First-principles data

Ni adatom on Rh(100) by r2SCAN+rVV10 => d_min(adatom–Rh) at the saddle point of the lowest-energy hopping path 2.30 Å, adatom z coordinate at the saddle point of the easiest hop, with the clean surface's topmost atom at z = 0 1.80 Å, Bader charge at the transition state of the lowest-barrier hop 0.23 e, absolute value of the Hirshfeld-projected spin moment on the adatom, easiest-hop TS 1.14 Bohr magnetons